Computed values

1. pristine Ru(0001), reaction CCTBA → C12H9Co2O6* + H* (by C-H scission; CCTBA = dicobalt hexacarbonyl tert-butylacetylene) at a full inhibitor layer of aniline (bound by aniline → C6H6N* + ½ H2; 1.9 per nm²), surface cell area 1.57 nm²: r2SCAN+rVV10 (remark: other bonds change too; the inhibitors move aside, over an unknown barrier) Bader charge of the reacting C atom at the transition state -0.55 e, Bader charge of the reacting H atom at the transition state -0.02 e
2. bare W(110), reaction Hf(NMe2)4 → C8H23HfN4* + H* (by C-H scission; Hf(NMe2)4 = tetrakis(dimethylamido)hafnium) at a full inhibitor layer of benzoic acid (bound by PhCOOH → C7H5O2* + ½ H2; 2.0 per nm²), 1.48 nm² cell: r2SCAN+rVV10 Bader charge of the reacting C atom at the transition state 0.60 e, Bader charge of the reacting H atom at the transition state -0.26 e
3. bare TiN(100), reaction C2H5S2* → C2H4 + HS* + S* at a full inhibitor layer of 1,2-ethanedithiol (bound by ethanedithiol → C2H5S2* + ½ H2; 3.4 per nm²), 1.78 nm² cell: r2SCAN+rVV10 (remark: a structure isn't fully relaxed; the reference surface relaxed to a lower form) Bader charge of the reacting C atom at the transition state -0.01 e